Calculations on a freestanding sheet of Pt$_4$SeS$_7$ with LAK (remark: doubtful) yield an IP of 6.7 eV. With GGA-PBE, we obtain for the (11$\bar{2}$0) face of rhombohedral germanium monotelluride (8.4 Å film) an IP of 4.8 eV.